{"compound": "tetragonal LaCoIn2Te", "space_group": "P4/mmm", "method": "r²SCAN+rVV10", "field gradient Vzz (Te) [×10²¹ V/m²]": -7.38, "field gradient's asymmetry (Te)": 0.00}
{"compound": "hexagonal Sc7Rh3", "space_group": "P63mc", "method": "r2SCAN meta-GGA", "plasma frequency [eV]": 1.13, "rms Fermi velocity [×10⁵ m/s]": 1.33, "resistivity times mean free path [×10⁻¹⁶ Ω m²]": 55.8, "lowest plasma frequency [eV]": 1.06, "highest plasma frequency [eV]": 1.27, "resistivity times mean free path along best axis [×10⁻¹⁶ Ω m²]": 44.0}
{"compound": "orthorhombic Ti3Ta3Pt2", "space_group": "Pmm2", "method": "r2SCAN meta-GGA", "net magnetic moment [μB per atom]": 0.0}
{"compound": "InSn", "space_group": "P21/m", "method": "r2SCAN meta-GGA", "colour CIELAB (L*)": 94, "colour CIELAB (a*)": 0.00, "colour CIELAB (b*)": -1, "colour CIELAB (C*)": 1}